| Formula | Space group | Functional | Result |
|---|---|---|---|
| Rh2La2Ca | P4/mbm | r2SCAN | resistivity × MFP, worst axis 40.1 ×10⁻¹⁶ Ω m² |
| Al2FeMn | Pmmm | r2SCAN | resistivity × MFP, worst axis 25.2 ×10⁻¹⁶ Ω m² |
| AuPt2Pd3 | P4/mmm | r2SCAN | resistivity × MFP, worst axis 9.54 ×10⁻¹⁶ Ω m²; degree of transport spin polarisation 7 % |
| Ni4ZrHf2Ge4 | Immm | r2SCAN | resistivity × MFP, worst axis 74.1 ×10⁻¹⁶ Ω m² |
| CeRuIn5 | P4/mmm | r2SCAN | resistivity × MFP, worst axis 26.7 ×10⁻¹⁶ Ω m² |
| Sn8Sr | I4/mmm | r2SCAN | resistivity × MFP, worst axis 15.5 ×10⁻¹⁶ Ω m² |
| PdFeTi2 | P4/mmm | r2SCAN | resistivity × MFP, worst axis 27.1 ×10⁻¹⁶ Ω m² |
| CuRuSrGe2 | I-4m2 | r2SCAN | resistivity × MFP, worst axis 24.1 ×10⁻¹⁶ Ω m² |
| Pd3Pt6Ag | P-3m1 | r2SCAN | resistivity × MFP, worst axis 14.7 ×10⁻¹⁶ Ω m²; degree of transport spin polarisation 3 % |
| TlCd3La4 | R-3m | r2SCAN | resistivity × MFP, worst axis 21.5 ×10⁻¹⁶ Ω m²; degree of transport spin polarisation -15 % |
| Cr2W3V3 | Immm | r2SCAN | resistivity × MFP, worst axis 16.3 ×10⁻¹⁶ Ω m² |
| NbLuB4 | P6/mmm | r2SCAN | resistivity × MFP, worst axis 31.6 ×10⁻¹⁶ Ω m² |